Simulation summary

DFT (PBEsol) gives Zn3InGaO6 (R3m) (uniaxial [1-100] strain of +1.2%) a directionally averaged hole effective mass (harmonic mean) of 0.907 m_e, a strain energy Es of 0.759 meV per atom and a uniaxial tensile stress (negative in compression) of 1.720 GPa.